Simulation summary

Mg at the Σ5 symmetric tilt GB in bcc W with boundary plane (210) and tilt axis [001] (areal solute density 1.11 atoms/nm²) was studied in RPBE (remark: the same calculation in r2SCAN missed its lab check), where its E_seg at the most stable site (reference: most stable site in bulk W, negative = bound) equals -0.80 eV.